We ran DFT-HSE06 on the aluminum-nitrogen pair (AlGe–NGe) in Ge-I (at the measured lattice, charge -1, spin 1/2, about Cs symmetry, nucleus: Ge with 4 Ge at 2.45 Å, 6.2 Å from the atom with the most spin, mean of 2 alike) (remark: this charge is never the stable one) and found that its spin density integrated over the atom's Voronoi cell is 0.021 electrons, its s-orbital spin population in the atom's PAW sphere is 0.003 electrons and its p-projected spin magnetization within the atom's PAW sphere is 0.009 electrons.

When gaseous TaBr5 (name: tantalum pentabromide) is calculated with G0W0@ωB97X-D3(BJ)//ωB97X-D3(BJ) (remark: not checked against measurements), the binding energy of occupied level 7, counted from the highest, with levels of like energy grouped is 14.1 eV, the binding energy of occupied level 8, counted from the highest, with levels of like energy grouped is 23.9 eV, the binding energy of occupied level 9, counted from the highest, with levels of like energy grouped is 24.4 eV and the binding energy of occupied level 10, counted from the highest, with levels of like energy grouped is 24.8 eV.